Computed values

Formula & Symmetry & Case & Functional & Remark & Result \\
\hline
Au$_8$In$_2$Bi & #2 & - & LAK & doubtful: it includes the strain energy of another functional's geometry & ΔE$_f$ 0.0 eV per atom \\
InSeBr (indium selenide bromide) & #186 & - & rev-vdW-DF2 & - & electron band mass 0.17 m0 \\
C$_4$H$_5$ClN$_2$O$_4$ & #14 & under an applied pressure of 3 GPa & r²SCAN+rVV10 & doubtful & hole conductivity effective mass (directional harmonic mean) 7.866 m0 \\
CClN & #107 & under an applied pressure of 2 GPa & HSE06+D3 & - & cell parameter a 4.668 Å; cell parameter along the c axis 5.524 Å; crystallographic density D$_x$ 1.696 g cm⁻³; average nearest-neighbor distance 1.303 Å; mean first-shell distance at the Cl site 1.598 Å \\